Calculated properties

Pm-3m HoRh(110) on C2/m Ga4GeO8(201) / r²SCAN+rVV10 / minimum distance across the interface d_min: 2.15 angstrom / interface dipole: -1.03 eV
F-43m BN(110)/C2/m SrBi2O4(100) interface / r²SCAN+rVV10 with HSE06 band edges / ΔE_v (BN relative to SrBi2O4): -0.203 eV / ΔE_c (BN relative to SrBi2O4): 2.06 eV